Calculated properties

solid Gd(C13H32N3Si2)(hmds)2 (C13H32N3Si2 has SMILES CC(C)N=C([N-]C(C)C)N([Si](C)(C)C)[Si](C)(C)C), molecular crystal, sp. gr. P21/c, Z(primitive) = 4, assumed isotypic with the Ce analogue | r2SCAN-D4//rev-vdW-DF2 (remark: the same calculation in rev-vdW-DF2 missed its lab check on differences between like compounds) | static sublimation energy without vibrational contributions 138.4 kJ mol⁻¹ | molar enthalpy of sublimation at T = 298 K, taken as the electronic sublimation energy minus 2RT 133.4 kJ mol⁻¹ | D4 London dispersion contribution to the sublimation energy (no vibrations) 113.8 kJ mol⁻¹
solid Ba(diglyme)2(C2H12B2N)2 (C2H12B2N has SMILES [BH3-][N+]([BH3-])(C)C), molecular crystal, space group P21/c, Z = 4 in the primitive cell | r2SCAN-D4//rev-vdW-DF2 (remark: the same calculation in rev-vdW-DF2 missed its lab check on differences between like compounds) | static sublimation energy without vibrational contributions 160.5 kJ mol⁻¹ | molar enthalpy of sublimation at T = 298 K, taken as the electronic sublimation energy minus 2RT 155.5 kJ mol⁻¹ | D4 London dispersion contribution to the sublimation energy (no vibrations) 92.5 kJ mol⁻¹
solid Zr(C11H19O2)4 (C11H19O2 has SMILES CC(C)C(=O)C=C([O-])CC(C)(C)C), molecular crystal, sp. gr. C2/c, Z(primitive) = 2, assumed isotypic with the Hf analogue | rev-vdW-DF2 (remark: this method missed its lab check on differences between like compounds; this functional's sublimation energies depend on the pseudopotentials) | static sublimation energy without vibrational contributions 203.3 kJ mol⁻¹ | Δ_subH at 298 K 201.3 kJ mol⁻¹ | static sublimation energy without molecular relaxation 214.2 kJ mol⁻¹ | molecular relaxation energy (gas-phase minimum minus isolated molecule at its crystal geometry) -10.9 kJ mol⁻¹
sublimation Ho(O2CtBu)3(s) → Ho(O2CtBu)3(g), chain structure, space group P63/m, an ordered model of a disordered crystal | PBE0-D4//rev-vdW-DF2 (remark: the same calculation in rev-vdW-DF2 missed its lab check on differences between like compounds; the volume may be wrong, to judge by measurements) | static sublimation energy without vibrational contributions 247.6 kJ mol⁻¹ | Δ_subH at 298 K 241.3 kJ mol⁻¹ | D4 London dispersion contribution to the sublimation energy (no vibrations) 142.5 kJ mol⁻¹